First-principles data

LDA gives an Au2Cu(0001) slab [P-3m1] (6.7 Å film) (remark: doubtful) a mean density of states in a window of roughly ±0.2 eV centred on EF of 0.318 states/eV per atom.

r2SCAN+rVV10 predicts that the (001) surface of CaBi2 [Cmcm] (6.8 Å film) (remark: doubtful) has a mean density of states in a window of roughly ±0.2 eV centred on EF of 0.924 states/eV per atom.

GGA-PBEsol predicts that a L10 CoPt(110) slab (11.3 Å film) has a mean density of states in a window of roughly ±0.2 eV centred on EF of 1.347 states/eV per atom, an electron spin polarization in an energy window around EF of -63.62 % and a maximum spin magnetic moment on a single atom of 1.969 μ_B.

GGA-PBE predicts that β-Sn [I41/amd] has a mean density of states in a window of roughly ±0.2 eV centred on EF of 0.499 states/eV per atom and an average Fermi velocity of 12.42 10⁵ m/s.

GGA-PBE predicts that the (110) surface of PdNiGeSi [Pmm2] (9.3 Å film) has a mean density of states in a window of roughly ±0.2 eV centred on EF of 0.274 states/eV per atom.

GGA-PBEsol predicts that the (11-20) surface of AgCuAl2 [R3m] (4.3 Å film) has a mean density of states in a window of roughly ±0.2 eV centred on EF of 0.391 states/eV per atom.

GGA-PBEsol predicts that a PtNiSi2(100) slab [Pmn21] (3.5 Å film) has a mean density of states in a window of roughly ±0.2 eV centred on EF of 0.665 states/eV per atom.

GGA-PBEsol gives a NbWMoC3(010) slab [Amm2] (7.4 Å film) a mean density of states in a window of roughly ±0.2 eV centred on EF of 0.506 states/eV per atom.